DFT results

HISS gives an O vacancy with 2 Y substituting for 2 adjacent Hf near the monoclinic HfO2(001)/amorphous SiO2 interface (0.2 Å from interface 1 in m-HfO2) (remark: one site in one model; a metastable level in HSE06; the same calculation in HSE06 missed its lab check) an Et − EV (-1/-2, m-HfO2) of 3.96 eV.